formula & method & remark & result \\
\hline
BBB(a) → B2(a) + B(a) on CoAl(110)-Al/Co & rev-vdW-DF2 & the saddle has no imaginary mode on a rigid slab & B-B distance in the transition state (breaking bond) 2.88 Å; net Bader charge on the adsorbate in the transition state -1.77 e; zero-point correction to the forward barrier -0.03 eV \\
B2* → 2 B* on Ir(111) & rev-vdW-DF2 & - & B-B distance in the transition state (breaking bond) 2.17 Å; magnitude of the transition state's imaginary frequency (rigid slab) 323 cm-1; net Bader charge on the adsorbate in the transition state 0.79 e; zero-point correction to the forward barrier -0.03 eV \\
the reaction BBB* → B2* + B* on Al/Ni-terminated NiAl(110) & rev-vdW-DF2 & the saddle has no imaginary mode on a rigid slab; the surface itself rearranges & B-B distance in the transition state (breaking bond) 2.57 Å; net Bader charge on the adsorbate in the transition state -2.33 e; zero-point correction to the forward barrier -0.02 eV \\
splitting of chemisorbed BBB into adsorbed B2 and a boron adatom on Si-terminated NiSi$_2$(111) & rev-vdW-DF2 & the surface itself rearranges & B-B distance in the transition state (breaking bond) 2.40 Å; magnitude of the transition state's imaginary frequency (rigid slab) 296 cm-1; net Bader charge on the adsorbate in the transition state -2.37 e; zero-point correction to the forward barrier -0.02 eV \\
B2* → 2 B* on Ru(0001) & rev-vdW-DF2 & - & B-B distance in the transition state (breaking bond) 2.14 Å; magnitude of the transition state's imaginary frequency (rigid slab) 268 cm-1; net Bader charge on the adsorbate in the transition state 0.10 e; zero-point correction to the forward barrier -0.04 eV \\
B2* → 2 B* on Mo(110) & rev-vdW-DF2 & the saddle has no imaginary mode on a rigid slab & B-B distance in the transition state (breaking bond) 2.58 Å; net Bader charge on the adsorbate in the transition state -1.21 e; zero-point correction to the forward barrier -0.06 eV \\